First-principles data

bare Mo(110), ordered monolayer of the carboxylic acid C12H24O2 (R-COOH → RCOO* + ½ H2, R = undecyl), 4.09 molecules per nm², 2 per cell / optB88-vdW on rev-vdW-DF2 geometries (remark: not checked against measurements; noisy by about 0.05 eV) / work function Φ of the uncoated substrate: 4.85 eV
bare Ag(111), ordered monolayer of the thiol C12H26S (R-SH → RS* + ½ H2, R = dodecyl), 3.97 molecules per nm², 2 per cell / optB88-vdW on rev-vdW-DF2 geometries (remark: not checked against measurements; noisy by about 0.05 eV) / work function Φ of the uncoated substrate: 4.81 eV
bare Cu(111) surface, ordered monolayer of the thiol C7H8S (R-SH → RS* + ½ H2, R = benzyl), coverage 3.64 molecules nm⁻², 1 per surface cell / r2SCAN+rVV10 on rev-vdW-DF2 geometries (remark: not checked against measurements) / work function Φ of the uncoated substrate: 4.95 eV
bare Ru(0001) surface, ordered monolayer of the phosphonic acid C12H24F3O3P (R-PO(OH)2 → RPO3H* + ½ H2, R = 12,12,12-trifluorododecyl), coverage 4.54 molecules nm⁻², 2 per surface cell / optB88-vdW on rev-vdW-DF2 geometries (remark: not checked against measurements; noisy by about 0.05 eV) / work function Φ of the uncoated substrate: 5.32 eV
bare Co(0001) surface, ordered monolayer of the amine C6H7N (R-NH2 → RNH2*, R = phenyl), coverage 3.81 molecules nm⁻², 2 per surface cell / optB88-vdW on rev-vdW-DF2 geometries (remark: not checked against measurements; noisy by about 0.05 eV) / work function Φ of the uncoated substrate: 5.24 eV
bare TiN(100), ordered monolayer of the thiol C12H10S (R-SH → RS* + ½ H2, R = biphenyl-4-yl), 4.48 molecules per nm², 2 per cell / optB88-vdW on rev-vdW-DF2 geometries (remark: not checked against measurements; noisy by about 0.05 eV) / work function Φ of the uncoated substrate: 3.18 eV
bare Ir(111) surface, ordered monolayer of the phosphonic acid C8H19O3P (R-PO(OH)2 → RPO3H* + ½ H2, R = octyl), coverage 3.93 molecules nm⁻², 1 per surface cell / optB88-vdW on rev-vdW-DF2 geometries (remark: not checked against measurements; noisy by about 0.05 eV) / work function Φ of the uncoated substrate: 5.77 eV
bare W(110) surface, ordered monolayer of the carboxylic acid C11H5F17O2 (R-COOH → RCOO* + ½ H2, R = 1H,1H,2H,2H-perfluorodecyl), coverage 3.54 molecules nm⁻², 1 per surface cell / rev-vdW-DF2 (remark: not checked against measurements) / work function Φ of the uncoated substrate: 5.07 eV
bare Ta(110) surface, ordered monolayer of the carboxylic acid C19H38O2 (R-COOH → RCOO* + ½ H2, R = octadecyl), coverage 4.35 molecules nm⁻², 1 per surface cell / r2SCAN+rVV10 on rev-vdW-DF2 geometries (remark: not checked against measurements) / work function Φ of the uncoated substrate: 5.01 eV